crystal	space group	case	theory	remark	result
cubic manganese(111) surface	Fm-3m, No. 225	10.1 Å film	DFT-PBEsol	doubtful	N(E) within ~0.2 eV of EF 1.274 states/eV per atom
trigonal PdNiIn3(11-20) surface	P3m1, No. 156	4.4 Å film	DFT-PBE	-	N(E) within ~0.2 eV of EF 0.523 states/eV per atom
hexagonal IrCuAl2(10-10) surface	P63mc, No. 186	10.8 Å film	DFT-PBE	-	N(E) within ~0.2 eV of EF 0.336 states/eV per atom
L10 PdPt(110) surface	P4/mmm, No. 123	13.6 Å film	DFT-r2SCAN	-	N(E) within ~0.2 eV of EF 1.768 states/eV per atom
hexagonal Ni3Sn	-	-	WC	doubtful	N(E) within ~0.2 eV of EF 0.586 states/eV per atom
CuInAl	-	film with its surfaces parallel to the (110) planes, about 9 Å thick	DFT (LDA)	doubtful	N(E) within ~0.2 eV of EF 0.490 states/eV per atom
orthorhombic TaNbWC3(010) surface	Imm2, No. 44	6.7 Å film	DFT-PBE	-	N(E) within ~0.2 eV of EF 0.492 states/eV per atom
6R-tantalum disulfide	R3m, No. 160	two-dimensional crystal, 2 layers	DFT-PBEsol	-	N(E) within ~0.2 eV of EF 0.605 states/eV per atom
In	I4/mmm	(110) surface, 19.5 Å film	DFT-PBE	-	N(E) within ~0.2 eV of EF 0.540 states/eV per atom
orthorhombic ordered PtGe0.5Si0.5	Pmn21, No. 31	-	DFT-PBEsol	-	N(E) within ~0.2 eV of EF 0.235 states/eV per atom
TiGeSi	F222	(110) surface, 4.2 Å film	optB86b-vdW	doubtful	N(E) within ~0.2 eV of EF 0.437 states/eV per atom
tetragonal RuNiAl2(110) surface	P4/mmm, No. 123	6.3 Å film	DFT (LDA)	-	N(E) within ~0.2 eV of EF 0.485 states/eV per atom
monoclinic FeCo3	C2/c, No. 15	-	AM05	-	N(E) within ~0.2 eV of EF 1.043 states/eV per atom; spin polarisation of the electronic states near the Fermi level -49.45 %; maximum site-projected spin moment 2.405 Bohr magnetons
fluorite-type PtSn2(111) surface	-	3.8 Å film	DFT-PBEsol	-	N(E) within ~0.2 eV of EF 0.747 states/eV per atom
hexagonal tantalum nitride(10-10) surface	P-62m, No. 189	12.0 Å film	DFT-PBEsol	-	N(E) within ~0.2 eV of EF 0.344 states/eV per atom
cubic AgCuNiSn(110) surface	F-43m, No. 216	8.9 Å film	DFT (LDA)	-	N(E) within ~0.2 eV of EF 0.456 states/eV per atom
HfSnSe4	P2/m	sheet, 2 layers	PBE+D3(BJ)	-	N(E) within ~0.2 eV of EF 0.214 states/eV per atom
orthorhombic TiIrSi2(100) surface	Pmn21, No. 31	5.9 Å film	PW91	-	N(E) within ~0.2 eV of EF 0.628 states/eV per atom
orthorhombic Fe2Co2PtNi	Amm2, No. 38	-	DFT-r2SCAN	-	N(E) within ~0.2 eV of EF 0.711 states/eV per atom; spin polarisation of the electronic states near the Fermi level -59.18 %; maximum site-projected spin moment 3.001 Bohr magnetons
tetragonal Co2PdNi2(110) surface	I4mm, No. 107	5.3 Å film	DFT (LDA)	-	N(E) within ~0.2 eV of EF 1.444 states/eV per atom; spin polarisation of the electronic states near the Fermi level -73.23 %; maximum site-projected spin moment 1.883 Bohr magnetons
tetragonal CuZr2(110) surface	-	4.5 Å film	DFT-PBEsol	-	N(E) within ~0.2 eV of EF 1.556 states/eV per atom
Ni2Ag3	-	(100) film, about 8 Å thick, with Cu for the outermost Ag	DFT-PBEsol	doubtful	N(E) within ~0.2 eV of EF 0.892 states/eV per atom; spin polarisation of the electronic states near the Fermi level -17.40 %
rock salt zirconium carbide(001) surface	Fm-3m, No. 225	4.7 Å film	DFT-PBEsol	doubtful	N(E) within ~0.2 eV of EF 0.109 states/eV per atom
tetragonal VCoCuAl(110) surface	P4mm, No. 99	7.8 Å film	DFT-PBE	-	N(E) within ~0.2 eV of EF 0.830 states/eV per atom; spin polarisation of the electronic states near the Fermi level -1.06 %; maximum site-projected spin moment 0.063 Bohr magnetons